First-principles data

Calculations on Al on Mg's site in rutile MgF2 [P42/mnm] with DD-RSH-CAM yield a nearest-neighbour Al–F distance, charge state +1 of 1.80 Å, an off-center displacement of Al (charge state +1) of 0.01 Å, a nearest-neighbour Al–F distance, charge state -1 of 2.06 Å and an off-center displacement of Al (charge state -1) of 0.15 Å.